Simulation summary

We ran r²SCAN on Tl2SeI4 in #139 and found that its hole conductivity effective mass (directional harmonic mean) is 0.854 m₀.

When PbCd5S6 in #146 is calculated with mBJ, the hole conductivity effective mass (directional harmonic mean) is 1.892 m₀.

We ran GGA-PBEsol on half-Heusler TiIrSb in #216 and found that its hole conductivity effective mass (directional harmonic mean) is 0.576 m₀, its Voigt–Reuss–Hill shear modulus is 67.96 GPa, its polycrystalline Young's modulus (Hill) is 180.3 GPa, its elastic stiffness constant C11 is 254.5 GPa and its elastic stiffness constant C12 is 132.9 GPa.

When Ga5NAs4 in I-4m2 is calculated with r²SCAN, the hole conductivity effective mass (directional harmonic mean) is 0.093 m₀.

We ran r2SCAN+SOC on thallous hexafluorophosphate (TlPF6) in #148 and found that its hole conductivity effective mass (directional harmonic mean) is 2.869 m₀.

When RbLiCd3O4 in #8 is calculated with TASK, the hole conductivity effective mass (directional harmonic mean) is 1.146 m₀.

When LuInW2O8 in #164 is calculated with MGGAC (remark: doubtful), the hole conductivity effective mass (directional harmonic mean) is 5.176 m₀.

When CaInLiS3 in C2/m is calculated with GGA-PBEsol (remark: doubtful: two programs disagree under PBEsol), the hole conductivity effective mass (directional harmonic mean) is 0.846 m₀.

When aluminum orthoniobate (AlNbO4) in #216 is calculated with PBEsol+U (remark: doubtful), the hole conductivity effective mass (directional harmonic mean) is 2.322 m₀.

We ran BLYP on GaAlB2N4 in #160 and found that its hole conductivity effective mass (directional harmonic mean) is 0.650 m₀.

We ran GGA-PBEsol on Mg4Cd2Te5Se in #1 and found that its hole conductivity effective mass (directional harmonic mean) is 0.338 m₀, its Voigt–Reuss–Hill shear modulus is 12.65 GPa, its polycrystalline Young's modulus (Hill) is 34.26 GPa, its highest zone-center phonon frequency of the computed cell is 265.0 cm^-1, its enthalpy of mixing ΔH_mix from the Cc end members Mg2CdTe3 and Mg2CdSe3 is 11.41 meV/atom and its ν_VRH is 0.354.

We ran GGA-PBEsol on BaSrYAsO6 in #216 (remark: doubtful) and found that its hole conductivity effective mass (directional harmonic mean) is 1.348 m₀.

When Mg4SSe2Te in P-4m2 is calculated with GGA-PBEsol (remark: doubtful), the hole conductivity effective mass (directional harmonic mean) is 0.676 m₀.

We ran r²SCAN on CsMg4Bi3 in #123 and found that its hole conductivity effective mass (directional harmonic mean) is 0.724 m₀.

We ran GGA-PBEsol on ScAlPAs in #8 and found that its hole conductivity effective mass (directional harmonic mean) is 1.238 m₀, its Voigt–Reuss–Hill shear modulus is 10.68 GPa, its polycrystalline Young's modulus (Hill) is 30.47 GPa, its ν_VRH is 0.426 and its longitudinal sound velocity vl (polycrystalline) is 5.188 km s⁻¹.

When Fr2CuAgO4 in #38 is calculated with PBEsol+U (remark: doubtful), the hole conductivity effective mass (directional harmonic mean) is 2.800 m₀.